Relaxed structures from a DFT study of atomic O adsorbed on Si-terminated tetragonal WSi2(112) precovered with 12.9 O per nm²

They can include metastable forms and reference structures, such as a clean host or a free molecule. Learned potentials proposed many of the starting structures, and made any amorphous part.

A slab (O17Si60W24), relaxed in rev-vdW-DF2 with the first 48 atoms held:
101
Lattice="12.8777 0 0 -3.2607 9.6582 0 0 0 22.5" pbc="T T F"
Si 3.079 3.092 6
Si 9.518 3.092 6
Si -0.154 6.311 6
Si 6.285 6.311 6
Si 3.051 9.531 6
Si 9.49 9.531 6
Si 5.51 2.3 6.67
Si 11.949 2.3 6.67
Si 2.276 5.519 6.67
Si 8.715 5.519 6.67
Si -0.957 8.739 6.67
Si 5.482 8.739 6.67
W 1.479 1.485 7.322
W 7.918 1.485 7.322
W 4.685 4.705 7.322
W 11.124 4.705 7.322
W 1.451 7.924 7.322
W 7.89 7.924 7.322
Si 3.887 0.671 7.973
Si 10.326 0.671 7.973
Si 0.654 3.89 7.973
Si 7.093 3.89 7.973
Si 3.86 7.109 7.973
Si 10.299 7.109 7.973
Si 3.085 3.098 8.643
Si 9.524 3.098 8.643
Si -0.148 6.317 8.643
Si 6.29 6.317 8.643
Si 3.057 9.537 8.643
Si 9.496 9.537 8.643
W 5.493 2.283 9.294
W 11.932 2.283 9.294
W 2.26 5.503 9.294
W 8.699 5.503 9.294
W -0.973 8.722 9.294
W 5.465 8.722 9.294
Si 1.462 1.468 9.946
Si 7.901 1.468 9.946
Si 4.668 4.688 9.946
Si 11.107 4.688 9.946
Si 1.435 7.907 9.946
Si 7.874 7.907 9.946
Si 3.893 0.676 10.616
Si 10.332 0.676 10.616
Si 0.66 3.896 10.616
Si 7.099 3.896 10.616
Si 3.866 7.115 10.616
Si 10.304 7.115 10.616
W 3.102 3.1 11.239
W 9.523 3.085 11.179
W -0.153 6.321 11.189
W 3.063 9.521 11.197
W 9.489 9.544 11.223
W 6.281 6.34 11.257
Si 5.518 2.305 12.048
Si 2.151 5.427 11.988
Si 8.708 5.53 12.029
Si 11.831 2.206 12.102
Si 5.368 8.685 12.073
Si -0.977 8.816 12.062
Si 8.068 1.501 12.543
Si 4.861 4.68 12.51
Si 11.195 4.746 12.532
Si 8.076 7.897 12.52
Si 1.556 7.967 12.553
Si 1.653 1.583 12.665
W 10.418 7.101 13.143
W 10.293 0.541 13.228
W 4.035 0.668 13.197
W 0.526 3.847 13.191
W 7.23 3.853 13.177
W 3.754 6.996 13.271
O 6.035 0.573 14.514
O 9.173 3.867 14.461
O -0.525 7.053 14.536
Si -0.634 2.251 14.727
O 3.143 5.852 14.697
Si -2.691 8.915 14.775
O 12.458 0.571 14.891
Si 9.503 2.271 14.948
O 6.502 9.185 14.877
Si 6.688 2.129 14.999
Si 6.973 5.518 14.992
Si 9.728 5.452 14.96
Si 0.035 8.636 14.963
Si 3.939 2.303 15.132
Si 2.037 4.612 15.051
Si -0.344 5.42 15.064
Si 5.294 8.113 15.064
Si 2.845 8.643 15.099
O 5.91 6.641 15.506
O 8.121 1.905 15.834
O 10.945 2.441 15.777
O 2.983 3.45 15.783
O 8.352 5.839 15.841
O -1.376 9.161 15.752
O 11.08 5.237 15.886
O 1.402 8.389 15.895
O 5.363 2.511 15.957
O 0.949 5.319 16.119
O 4.139 8.602 16.154

A slab (O17Si60W24), relaxed in rev-vdW-DF2 with the first 48 atoms held:
101
Lattice="12.8777 0 0 -3.2607 9.6582 0 0 0 22.5" pbc="T T F"
Si 3.079 3.092 6
Si 9.518 3.092 6
Si -0.154 6.311 6
Si 6.285 6.311 6
Si 3.051 9.531 6
Si 9.49 9.531 6
Si 5.51 2.3 6.67
Si 11.949 2.3 6.67
Si 2.276 5.519 6.67
Si 8.715 5.519 6.67
Si -0.957 8.739 6.67
Si 5.482 8.739 6.67
W 1.479 1.485 7.322
W 7.918 1.485 7.322
W 4.685 4.705 7.322
W 11.124 4.705 7.322
W 1.451 7.924 7.322
W 7.89 7.924 7.322
Si 3.887 0.671 7.973
Si 10.326 0.671 7.973
Si 0.654 3.89 7.973
Si 7.093 3.89 7.973
Si 3.86 7.109 7.973
Si 10.299 7.109 7.973
Si 3.085 3.098 8.643
Si 9.524 3.098 8.643
Si -0.148 6.317 8.643
Si 6.29 6.317 8.643
Si 3.057 9.537 8.643
Si 9.496 9.537 8.643
W 5.493 2.283 9.294
W 11.932 2.283 9.294
W 2.26 5.503 9.294
W 8.699 5.503 9.294
W -0.973 8.722 9.294
W 5.465 8.722 9.294
Si 1.462 1.468 9.946
Si 7.901 1.468 9.946
Si 4.668 4.688 9.946
Si 11.107 4.688 9.946
Si 1.435 7.907 9.946
Si 7.874 7.907 9.946
Si 3.893 0.676 10.616
Si 10.332 0.676 10.616
Si 0.66 3.896 10.616
Si 7.099 3.896 10.616
Si 3.866 7.115 10.616
Si 10.304 7.115 10.616
W 9.519 3.102 11.189
W -0.143 6.301 11.197
W 6.283 6.324 11.223
W 3.056 9.524 11.179
W 9.513 9.538 11.239
W 3.075 3.121 11.257
Si 11.824 2.208 11.988
Si 5.502 2.311 12.029
Si -0.948 8.744 12.048
Si 2.163 5.466 12.074
Si 8.695 5.597 12.062
Si 5.365 8.645 12.102
Si 1.655 1.461 12.51
Si 7.989 1.527 12.532
Si 4.87 4.678 12.52
Si 1.601 7.939 12.543
Si 11.229 4.747 12.553
Si 8.064 8.022 12.665
W 7.212 3.881 13.143
W 4.024 0.633 13.177
W 10.198 0.628 13.191
W 3.827 6.98 13.228
W 10.446 7.107 13.197
W 0.548 3.777 13.271
O 5.967 0.648 14.461
O 9.147 3.834 14.536
O -0.432 7.012 14.514
O -0.063 2.632 14.697
Si 5.777 8.69 14.727
Si 6.981 5.696 14.774
O 3.296 5.966 14.878
O 5.99 7.01 14.891
Si 3.037 8.709 14.948
Si 6.522 2.233 14.96
Si 3.767 2.299 14.992
Si 9.707 5.417 14.962
Si 0.222 8.568 14.999
Si 11.709 1.393 15.051
Si 9.328 2.2 15.064
Si 2.088 4.893 15.064
Si -0.361 5.424 15.099
Si -2.528 8.742 15.132
O 2.704 3.422 15.506
O 12.655 0.231 15.783
O 5.146 2.619 15.841
O 8.296 5.942 15.751
O 1.655 8.344 15.834
O 4.479 8.88 15.777
O 7.875 2.017 15.886
O 11.073 5.17 15.895
O -1.103 8.95 15.957
O 10.621 2.1 16.119
O 0.933 5.382 16.154

A slab (O17Si60W24), relaxed in rev-vdW-DF2 with the first 48 atoms held:
101
Lattice="12.8777 0 0 -3.2607 9.6582 0 0 0 22.5" pbc="T T F"
Si 3.079 3.092 6
Si 9.518 3.092 6
Si -0.154 6.311 6
Si 6.285 6.311 6
Si 3.051 9.531 6
Si 9.49 9.531 6
Si 5.51 2.3 6.67
Si 11.949 2.3 6.67
Si 2.276 5.519 6.67
Si 8.715 5.519 6.67
Si -0.957 8.739 6.67
Si 5.482 8.739 6.67
W 1.479 1.485 7.322
W 7.918 1.485 7.322
W 4.685 4.705 7.322
W 11.124 4.705 7.322
W 1.451 7.924 7.322
W 7.89 7.924 7.322
Si 3.887 0.671 7.973
Si 10.326 0.671 7.973
Si 0.654 3.89 7.973
Si 7.093 3.89 7.973
Si 3.86 7.109 7.973
Si 10.299 7.109 7.973
Si 3.085 3.098 8.643
Si 9.524 3.098 8.643
Si -0.148 6.317 8.643
Si 6.29 6.317 8.643
Si 3.057 9.537 8.643
Si 9.496 9.537 8.643
W 5.493 2.283 9.294
W 11.932 2.283 9.294
W 2.26 5.503 9.294
W 8.699 5.503 9.294
W -0.973 8.722 9.294
W 5.465 8.722 9.294
Si 1.462 1.468 9.946
Si 7.901 1.468 9.946
Si 4.668 4.688 9.946
Si 11.107 4.688 9.946
Si 1.435 7.907 9.946
Si 7.874 7.907 9.946
Si 3.893 0.676 10.616
Si 10.332 0.676 10.616
Si 0.66 3.896 10.616
Si 7.099 3.896 10.616
Si 3.866 7.115 10.616
Si 10.304 7.115 10.616
W 3.092 3.092 11.231
W 9.52 3.085 11.206
W -0.161 6.325 11.194
W 6.274 6.315 11.232
W 3.079 9.514 11.218
W 9.484 9.541 11.219
Si 11.864 2.201 12.028
Si 2.166 5.433 11.99
Si 8.686 5.536 12.015
Si 5.479 2.301 12.057
Si 5.428 8.628 12.103
Si -0.996 8.807 12.07
Si 8.076 1.489 12.541
Si 4.813 4.69 12.499
Si 11.174 4.772 12.527
Si 7.977 7.925 12.496
Si 1.639 1.577 12.642
Si 1.56 7.957 12.557
W 4.003 0.648 13.21
W 0.511 3.869 13.159
W 7.179 3.859 13.181
W 10.375 7.132 13.173
W 10.346 0.545 13.257
W 3.769 7.001 13.285
O 5.955 0.57 14.514
Si -0.58 2.174 14.541
O 9.059 3.954 14.484
O -0.557 7.005 14.53
Si 9.101 2.332 14.735
O 3.115 5.851 14.724
Si -2.594 8.922 14.871
O 6.525 9.251 14.927
Si 6.501 2.153 14.991
Si 1.993 4.632 15.042
Si -0.396 5.371 15.05
Si 9.676 5.522 14.982
Si 6.916 5.553 14.964
Si 5.295 8.189 15.046
Si 0.065 8.564 14.982
O -0.154 0.657 15.094
O 10.69 2.051 15.113
Si 3.792 2.264 15.134
Si 2.851 8.635 15.094
O 5.842 6.68 15.442
O 7.948 1.922 15.84
O 2.851 3.414 15.79
O 8.279 5.893 15.841
O 11.024 5.148 15.873
O 1.433 8.321 15.9
O -1.285 9.043 15.872
O 5.207 2.493 15.977
O 0.882 5.294 16.117
O 4.149 8.674 16.144

A slab (O17Si60W24), relaxed in rev-vdW-DF2 with the first 48 atoms held:
101
Lattice="12.8777 0 0 -3.2607 9.6582 0 0 0 22.5" pbc="T T F"
Si 3.079 3.092 6
Si 9.518 3.092 6
Si -0.154 6.311 6
Si 6.285 6.311 6
Si 3.051 9.531 6
Si 9.49 9.531 6
Si 5.51 2.3 6.67
Si 11.949 2.3 6.67
Si 2.276 5.519 6.67
Si 8.715 5.519 6.67
Si -0.957 8.739 6.67
Si 5.482 8.739 6.67
W 1.479 1.485 7.322
W 7.918 1.485 7.322
W 4.685 4.705 7.322
W 11.124 4.705 7.322
W 1.451 7.924 7.322
W 7.89 7.924 7.322
Si 3.887 0.671 7.973
Si 10.326 0.671 7.973
Si 0.654 3.89 7.973
Si 7.093 3.89 7.973
Si 3.86 7.109 7.973
Si 10.299 7.109 7.973
Si 3.085 3.098 8.643
Si 9.524 3.098 8.643
Si -0.148 6.317 8.643
Si 6.29 6.317 8.643
Si 3.057 9.537 8.643
Si 9.496 9.537 8.643
W 5.493 2.283 9.294
W 11.932 2.283 9.294
W 2.26 5.503 9.294
W 8.699 5.503 9.294
W -0.973 8.722 9.294
W 5.465 8.722 9.294
Si 1.462 1.468 9.946
Si 7.901 1.468 9.946
Si 4.668 4.688 9.946
Si 11.107 4.688 9.946
Si 1.435 7.907 9.946
Si 7.874 7.907 9.946
Si 3.893 0.676 10.616
Si 10.332 0.676 10.616
Si 0.66 3.896 10.616
Si 7.099 3.896 10.616
Si 3.866 7.115 10.616
Si 10.304 7.115 10.616
W 9.519 3.102 11.189
W -0.143 6.301 11.197
W 6.283 6.324 11.223
W 3.056 9.524 11.179
W 9.513 9.538 11.239
W 3.075 3.121 11.257
Si 11.823 2.208 11.988
Si 5.502 2.311 12.029
Si -0.948 8.744 12.048
Si 2.163 5.466 12.074
Si 8.695 5.597 12.062
Si 5.365 8.645 12.102
Si 1.655 1.461 12.51
Si 7.989 1.527 12.532
Si 4.87 4.678 12.52
Si 1.601 7.939 12.543
Si 11.229 4.747 12.553
Si 8.064 8.022 12.665
W 7.212 3.881 13.143
W 4.024 0.633 13.177
W 10.198 0.628 13.191
W 3.826 6.98 13.228
W 10.446 7.106 13.197
W 0.548 3.777 13.271
O 5.967 0.648 14.461
O 9.147 3.834 14.536
O -0.432 7.012 14.514
O -0.063 2.632 14.697
Si 5.777 8.69 14.727
Si 6.981 5.696 14.774
O 3.296 5.966 14.878
O 5.991 7.01 14.891
Si 3.037 8.709 14.948
Si 6.522 2.233 14.96
Si 3.767 2.299 14.992
Si 9.707 5.417 14.962
Si 0.221 8.568 14.999
Si 11.709 1.393 15.051
Si 9.328 2.2 15.064
Si 2.088 4.893 15.064
Si -0.361 5.423 15.099
Si -2.528 8.742 15.132
O 2.704 3.422 15.506
O 12.655 0.23 15.784
O 5.146 2.619 15.841
O 8.296 5.942 15.752
O 1.655 8.344 15.834
O 4.479 8.88 15.777
O 7.875 2.017 15.886
O 11.073 5.17 15.895
O -1.103 8.95 15.957
O 10.621 2.1 16.119
O 0.933 5.382 16.154

A slab (O16Si60W24), relaxed in rev-vdW-DF2 with the first 48 atoms held:
100
Lattice="12.8777 0 0 -3.2607 9.6582 0 0 0 22.5" pbc="T T F"
Si 3.079 3.092 6
Si 9.518 3.092 6
Si -0.154 6.311 6
Si 6.285 6.311 6
Si 3.051 9.531 6
Si 9.49 9.531 6
Si 5.51 2.3 6.67
Si 11.949 2.3 6.67
Si 2.276 5.519 6.67
Si 8.715 5.519 6.67
Si -0.957 8.739 6.67
Si 5.482 8.739 6.67
W 1.479 1.485 7.322
W 7.918 1.485 7.322
W 4.685 4.705 7.322
W 11.124 4.705 7.322
W 1.451 7.924 7.322
W 7.89 7.924 7.322
Si 3.887 0.671 7.973
Si 10.326 0.671 7.973
Si 0.654 3.89 7.973
Si 7.093 3.89 7.973
Si 3.86 7.109 7.973
Si 10.299 7.109 7.973
Si 3.085 3.098 8.643
Si 9.524 3.098 8.643
Si -0.148 6.317 8.643
Si 6.29 6.317 8.643
Si 3.057 9.537 8.643
Si 9.496 9.537 8.643
W 5.493 2.283 9.294
W 11.932 2.283 9.294
W 2.26 5.503 9.294
W 8.699 5.503 9.294
W -0.973 8.722 9.294
W 5.465 8.722 9.294
Si 1.462 1.468 9.946
Si 7.901 1.468 9.946
Si 4.668 4.688 9.946
Si 11.107 4.688 9.946
Si 1.435 7.907 9.946
Si 7.874 7.907 9.946
Si 3.893 0.676 10.616
Si 10.332 0.676 10.616
Si 0.66 3.896 10.616
Si 7.099 3.896 10.616
Si 3.866 7.115 10.616
Si 10.304 7.115 10.616
W 9.523 3.099 11.19
W -0.141 6.303 11.193
W 3.052 9.527 11.182
W 9.509 9.534 11.248
W 3.076 3.121 11.258
W 6.283 6.332 11.264
Si 11.828 2.209 11.975
Si 5.511 2.301 12.033
Si 2.163 5.447 12.024
Si 8.719 5.567 12.043
Si -0.95 8.751 12.042
Si 5.339 8.661 12.084
Si 1.659 1.462 12.514
Si 4.862 4.657 12.523
Si 1.584 7.949 12.537
Si 8.001 1.544 12.551
Si 11.23 4.746 12.552
Si 8.052 7.98 12.669
W 4.023 0.635 13.186
W 10.214 0.624 13.16
W 7.19 3.903 13.153
W 3.772 6.967 13.233
W 10.457 7.102 13.175
W 0.54 3.776 13.266
O 5.996 0.631 14.482
O -0.431 7.011 14.507
O 9.082 3.841 14.572
Si 6.904 6.008 14.58
Si 5.874 8.424 14.551
O -0.056 2.636 14.696
O 3.256 5.96 14.846
Si 9.649 5.433 14.936
Si 3.03 8.687 14.926
Si 11.707 1.397 15.031
Si 6.531 2.224 14.976
Si 3.777 2.299 15.018
Si 0.221 8.565 15.003
Si 9.32 2.186 15.051
Si 2.057 4.859 15.06
Si -0.395 5.423 15.095
Si -2.529 8.733 15.116
O 2.734 3.431 15.552
O 8.238 6.063 15.622
O 4.555 8.619 15.628
O 12.647 0.223 15.753
O 1.661 8.333 15.836
O 7.884 1.95 15.887
O 5.159 2.591 15.87
O 11.025 5.194 15.875
O -1.11 8.941 15.954
O 10.62 2.098 16.099
O 0.905 5.366 16.149
